crystal, space group, case, method, result
H4N2SO2, Fdd2, -, r2SCAN+rVV10, Pugh ratio (K/G) 1.78; v_l 4.47 km/s; v_t 2.53 km/s; mean sound speed 2.81 km/s; Debye characteristic temperature 401 K; glass limit of κ_lat 1.2 W/m-K
Ga9Zr2Y, P4/mmm, -, DFT-r2SCAN, 4d orbital population per Y atom (occupied states) 2.5; band center ε_4d − E_F of occupied Y states -2.98 eV; 4d orbital population per Zr atom (occupied states) 3.3; band center ε_4d − E_F of occupied Zr states -2.85 eV; 4s orbital population per Ga atom (occupied states) 1.1; band center ε_4s − E_F of occupied Ga states -6.57 eV
CaB3O7H3, P2_1/c, -, DFT-r2SCAN, CBM effective mass 0.62 m_e
PtBa2S3, Immm, -, r2SCAN+rVV10, current spin polarization -7 %
Mn2CdPbBr8, P2/m, -, r2SCAN+U+rVV10, shortest Mn–Br bond length 2.70 angstrom; shortest Cd–Br bond length 2.75 angstrom; shortest Pb–Br bond length 2.96 angstrom
Mg2Rh2Al, P4/mbm, -, DFT-r2SCAN, partial DOS of Rh 4d states at E_F per eV and Rh atom 0.26; partial DOS of Al 3p states at E_F per eV and Al atom 0.23
ScPSe3S, P-1, -, r2SCAN+rVV10 shifted to the HSE06 gap, 589 nm refractive index for polarization 46° off the c-axis 2.68; RI at 589 nm (vibration direction 41° from b) 2.80; refractive index at 589 nm nearly normal to the bc plane 3.12
Ir9FeMn2, P4/mmm, 193Ir Mössbauer spectrum, DFT-r2SCAN, ⟨δ⟩ relative to Ir metal 0.42 mm/s